Computed values

1. reaction 13/3 Al(CH3)3(g) + TiI4(g) + 13/2 H2(g) → Al3Ti(s) + 4/3 AlI3(g) + 13 CH4(g): CCSD(T) with measured sublimation enthalpies and rev-vdW-DF2's formation energy of the solid change in enthalpy on reaction, ΔH, at 298 K -8.96 eV
2. gaseous Y(OMe)2, name: dimethoxoyttrium: ωB97M-V//ωB97X-D3(BJ) Y 5s AO contribution to the excess-electron MO (optimized anion) 70 %, Y 4d AO contribution to the excess-electron MO (optimized anion) 11 %, fraction of the relaxed anion's excess-electron orbital outside the occupied free-atom shells 16 %, r.m.s. radius of the attached electron's orbital in the geometry-optimised anion 2.8 Å